Computed values

Calculations on the band of the symmetric C-H stretch of CH3 bonded to C (one mode per cell) at the reacting site after the step O-SiMe3* + ZnEt2 → O-ZnEt* + SiMe3Et (earlier: SiMe3(NMe2) binds at O-H and loses NMe2 as HNMe2) on α-cristobalite SiO₂(101) slab bearing 4.9 single silanols (≡Si-OH) per square nanometer of surface (in-plane cell area of 1.6 nm²) with r2SCAN+rVV10 (remark: not checked against measurements; the product may have lower forms) yield an infrared intensity (per cell, field normal to the surface) of 0.1 km/mol.